DFT results

formula; case; functional; remark; result
β-silicon nitride; silicon-hafnium pair (Si_N–Hf_Si), charge +4, Cs symmetry, local vibrational mode: the 3rd highest of 4 found about its light atoms, mostly of atoms other than the defect's Si, in a phonon gap; PBEsol at r²SCAN's lattice; "its lab check passed, but had no case like this; further local modes may be missing; may lie within the host's longitudinal optical band"; harmonic wavenumber 763 cm-1
α-cristobalite SiO2(101) with 4.9 single silanols per nm²; "band of the O-H stretch of OH bonded to Si (the higher in wavenumber of 2 such; 2 modes per cell) at the reacting site after the step Hf-O-H* + HfCl4 → Hf-O-HfCl3* + HCl (earlier: HfCl4 binds at O-H and loses Cl as HCl, then H2O replaces the grafted group's Cl with OH, releasing HCl (three times)), 1.6 nm² cell"; GGA-PBEsol; "such values missed their lab check in r2SCAN+rVV10; the product may have lower forms"; harmonic wavenumber (intensity-weighted mean) 3636 cm-1
alpha-gallium nitride; fluorine-boron pair (F_N–B_Ga), charge +2, Cs symmetry, local vibrational mode: the highest of 9; RPBE at r²SCAN's lattice; -; harmonic wavenumber 957 cm-1
(2×1)-reconstructed Si(100) surface with each dimer atom capped by a single H; "band of the skeletal bend at N bonded to two C and Hf (mixed with the skeletal bend at Hf bonded to five C, two N and Si; motion of the slab's own bonds; 2 modes per cell) at the reacting site after the step Si-H* + HfCp(NMe2)3 → Si-Hf(C5H5)(NMe2)2* + HNMe2, 1.2 nm² cell"; GGA-PBEsol; "the product may have lower forms; less sure, as it couples to atoms that were held"; harmonic wavenumber (intensity-weighted mean) 316 cm-1